ZnCdTe2 [P-4m2], +3.6% biaxial strain in the (001) plane by bond-order (force field) (remark: without LO-TO splitting) -> highest optical phonon frequency at Γ 229 cm^-1